[r2SCAN] Zn5Cu3 (P4/mmm, #123): atomic volume = 12.8 A^3/atom
[HSE06] CoNiW2As4 (P-3m1, #164): atomic volume = 14.8 A^3/atom